formula & symmetry & case & functional & remark & result \\
\hline
CaGeO3 wollastonite & P-1 & O vacancy, site 2i at 0.26 0.32 0.27 & DD-RSH-CAM & further charges may be stable & (0/+2) CTL above the VBM 3.16 eV; (0/+2) CTL below the CBM 4.75 eV \\
triclinic Ba$_{3}$Al$_{4}$O$_{9}$ (barium aluminum oxide) & P-1 & Al$_{i}$ & r²SCAN with HSE06 band edges & further charges may be stable & (+2/+3) CTL above the VBM 2.19 eV; (+2/+3) CTL below the CBM 3.22 eV; (+1/+2) CTL above the VBM 3.18 eV; (+1/+2) CTL below the CBM 2.24 eV \\
orthorhombic SrMgF$_{4}$ (strontium magnesium tetrafluoride) & Cmc2$_{1}$ & V$_{F}$, Wyckoff site 4a, x = 0, y = 0.47, z = 0.39 & DD-RSH-CAM & - & (0/+1) CTL above the VBM 10.58 eV; (0/+1) CTL below the CBM 2.79 eV; (-1/0) CTL above the VBM 11.01 eV; (-1/0) CTL below the CBM 2.36 eV \\
orthorhombic Be$_{2}$PN$_{3}$ & Cmc2$_{1}$ & O$_{N}$, 8b (0.16, 0.17, 0.38) & DD-RSH-CAM & - & (-1/+1) CTL above the VBM 5.47 eV; (-1/+1) CTL below the CBM 1.85 eV \\